the reaction MeCpH* → (MeCp)* + H* on Ir(111), MeCpH: 1-methylcyclopentadiene; rev-vdW-DF2; C-H distance in the transition state (breaking bond) 1.46 Å; magnitude of the transition state's imaginary frequency (rigid slab) 714 cm-1; net Bader charge on the adsorbate in the transition state 0.00 e; zero-point correction to the forward barrier -0.12 eV